Computed values

| Formula | Space group | Case | Functional | Result |
|---|---|---|---|---|
| hexagonal intermetallic NbNi7 | P-6m2, No. 187 | neutral vacancy on the nickel sublattice (site 3 of 3), 24-atom cell, Nb-rich | DFT (r2SCAN) | formation energy 1.4 eV |
| monoclinic Sc4GeAs2Se | P2/m, No. 10 | titanium replacing scandium (next to 3 As, 1 Ge and 2 Se), 6.25% Ti | DFT (PBEsol) | density of states within about 0.4 eV of the Fermi level 0.274 states/eV per atom |